Simulation summary

At the DD-PBE0 + transition-state theory with r2SCAN prefactors level, the molecular O₂ interstitial defect in a-InGaZnO₄ (void-adjacent site average) (remark: a learned potential made the glass; not checked against measurements; it may sooner change its charge at most sites; a lower hop is often missed; one hop doesn't show how mobile it is) shows a log₁₀(k/s⁻¹) of the lowest-barrier O₂ migration hop at 100 °C, q = 0 of -16.3, a log₁₀(k/s⁻¹) of the lowest-barrier O₂ migration hop at 250 °C, q = 0 of -8.1 and a log₁₀(k/s⁻¹) of the lowest-barrier O₂ migration hop at 400 °C, q = 0 of -3.6.